Simulation summary

Within rVV10, Ru substituting for Ag in AgNCO (P21/m) (1 in 8) is found to have a substitutional energy of 2.7 eV.
Within SCAN, Se incorporated on the N sublattice (site 1 of 4) in monoclinic N3 Sr2 Ta1 (C2/c, No. 15) (substituted fraction x = 1/12) (remark: doubtful: it includes the strain energy of another functional's geometry) is found to have a substitutional energy of 1.9 eV.
Within r²SCAN+SOC, Ba incorporated on the Sr sublattice in rhombohedral Ga4 Ir2 Ru1 Sr1 (R$\bar{3}$m, No. 166) (substituted fraction x = 1/4) (remark: doubtful: it includes the strain energy of another functional's geometry) is found to have a substitutional energy of 0.4 eV.
Within PBEsol, Li substituting for Zn (next to 3 Pd) in Ba4PdCuZn2 (P-6m2) (1 in 8) is found to have a substitutional energy of 0.4 eV.
Within PBEsol, Bi incorporated on the Sb sublattice in orthorhombic Cu1 Mg1 Sb1 (Pnma, No. 62) (substituted fraction x = 1/16) is found to have a substitutional energy of 0.5 eV.
Sn incorporated on the As sublattice in monoclinic As1 Bi3 S3 (P2$_{1}$/m, No. 11) (substituted fraction x = 1/4) was studied in SCAN+rVV10 (remark: doubtful: it includes the strain energy of another functional's geometry), where its substitutional energy equals 1.1 eV.
Ge incorporated on the C sublattice in tetragonal C1 Si2 (I4$_{1}$/amd, No. 141) (substituted fraction x = 1/10) was studied in SevenNet-l3i5 (machine-learned potential) (remark: doubtful: it relaxed to a cell whose proportions differ from the given one's by over 8%), where its substitutional energy equals 1.2 eV.
Sn incorporated on the Al sublattice (site 2 of 2) in rhombohedral Al2 Ga1 O6 Sc1 (R3, No. 146) (substituted fraction x = 1/8) was studied in MACE-MPA-0 (machine-learned potential), where its substitutional energy equals 4.3 eV.
Within HSE06, Si substituting for Te (site 2 of 4) in GeBi4Te7 (P-3m1) (1 in 21) (remark: doubtful: it includes the strain energy of another functional's geometry) is found to have a substitutional energy of 2.8 eV.
Zn incorporated on the Cd sublattice (site 3 of 3) in monoclinic Cd6 Mg1 Te7 (Cm, No. 8) (substituted fraction x = 1/12) was studied in PBEsol (remark: doubtful: it relaxed to a cell whose proportions differ from the given one's by over 8%), where its substitutional energy equals 0.0 eV.
Within MACE-MPA-0 (machine-learned potential), Cd incorporated on the Ca sublattice in tetragonal Ag1 Ca2 N1 Rh1 (P4/mmm, No. 123) (substituted fraction x = 1/12) is found to have a substitutional energy of 1.6 eV.
Sb incorporated on the Nb sublattice (3-fold site) in hexagonal perovskite Ba$_{5}$Nb$_{4}$O$_{15}$ (substituted fraction x = 1/4) was studied in HSE06, where its substitutional energy equals 5.7 eV.
Si incorporated on the Ga sublattice (site 1 of 3) in monoclinic Al2 Ga3 In3 Sb8 (Cm, No. 8) (substituted fraction x = 1/9) was studied in PBEsol (remark: doubtful), where its substitutional energy equals 1.0 eV.
S incorporated on the P sublattice in orthorhombic In3 N1 P2 (Imm2, No. 44) (substituted fraction x = 1/10) was studied in MACE-MPA-0+D3(BJ) (machine-learned potential), where its substitutional energy equals -0.7 eV.
O substituting for N (6-fold site) in SrHf3N4 (P63/mmc) (1 in 24) was studied in r²SCAN+rVV10 (remark: doubtful: it includes the strain energy of another functional's geometry), where its substitutional energy equals -1.3 eV.
I incorporated on the Se sublattice (next to 1 As and 1 Se) in orthorhombic As2 Se5 (Fdd2, No. 43) (substituted fraction x = 1/20) was studied in LDA (remark: doubtful: it includes the strain energy of another functional's geometry), where its substitutional energy equals -0.1 eV.
Ag substituting for Li (site 1 of 2) in Li2ZnSnSe4 (Pc) (1 in 8) was studied in vdW-DF (remark: doubtful: it includes the strain energy of another functional's geometry), where its substitutional energy equals 2.3 eV.
Within PBEsol, Ga incorporated on the Si sublattice in cubic Cu7 Si1 (Fm$\bar{3}$m, No. 225) (substituted fraction x = 1/4) is found to have a substitutional energy of 0.0 eV.
Lu incorporated on the Ba sublattice (7-fold site) in β-K2SO4-type Ba$_{2}$SiO$_{4}$ (substituted fraction x = 1/8) was studied in MACE-MPA-0 (machine-learned potential), where its substitutional energy equals -0.6 eV.
Within PET-OMat-S (machine-learned potential), Cr incorporated on the Sb sublattice in rhombohedral Sb2 Sn1 Te4 (R$\bar{3}$m, No. 166) (substituted fraction x = 1/8) (remark: doubtful: it includes the strain energy of another functional's geometry) is found to have a substitutional energy of 0.1 eV.
Within HSE06, Bi incorporated on the Sc sublattice in cubic O1 Sc1 Zr3 (Pm$\bar{3}$m, No. 221) (substituted fraction x = 1/8) (remark: doubtful) is found to have a substitutional energy of -0.3 eV.
Sn incorporated on the Ti sublattice in B11 TiAu (substituted fraction x = 1/16) was studied in GAM (remark: doubtful: it includes the strain energy of another functional's geometry), where its substitutional energy equals 0.1 eV.
Cu incorporated on the Pt sublattice in L12 CrPt$_{3}$ (Pm$\bar{3}$m, No. 221) (substituted fraction x = 1/24) was studied in SevenNet-l3i5 (machine-learned potential), where its substitutional energy equals 0.6 eV.
Within HSE06+D3(BJ), Ca substituting for Te (6-fold site) in beta-As2Te3 (R-3m) (1 in 21) (remark: doubtful: it includes the strain energy of another functional's geometry) is found to have a substitutional energy of -1.1 eV.
Within PET-MAD-S 1.6 (machine-learned potential), Al substituting for Sn in ZrIrSn (P-62c) (1 in 12) is found to have a substitutional energy of -0.5 eV.
Within r²SCAN+SOC, S substituting for Se (5-fold site) in BaBiSe3 (P-1) (1 in 18) (remark: doubtful: it includes the strain energy of another functional's geometry) is found to have a substitutional energy of -0.1 eV.
Within r²SCAN+SOC, La incorporated on the Sc sublattice (14-fold site) in tetragonal Ru4 Sc3 V1 (P4/mmm, No. 123) (substituted fraction x = 1/12) (remark: doubtful) is found to have a substitutional energy of 1.9 eV.
Within PET-OMAD-S (machine-learned potential), Sn incorporated on the Ga sublattice (site 3 of 6) in trigonal Ga3 In1 N4 (P3m1, No. 156) (substituted fraction x = 1/18) is found to have a substitutional energy of 1.4 eV.
Within r2SCAN, Pt incorporated on the Pd sublattice (next to 8 Pd and 4 W) in tetragonal Pd7 W1 (I4/mmm, No. 139) (substituted fraction x = 1/28) is found to have a substitutional energy of -0.3 eV.
Ga incorporated on the Sb sublattice in orthorhombic Au3 Sb2 (Ibam, No. 72) (substituted fraction x = 1/12) was studied in LDA (remark: doubtful: it includes the strain energy of another functional's geometry), where its substitutional energy equals -0.4 eV.
Within PBEsol, Bi incorporated on the Ta sublattice (next to 4 N and 2 O) in γ-TaNO (substituted fraction x = 1/16) is found to have a substitutional energy of 7.1 eV.
Within PBEsol, Cs incorporated on the K sublattice in monoclinic Au1 K1 S3 (C2/c, No. 15) (substituted fraction x = 1/6) is found to have a substitutional energy of -0.2 eV.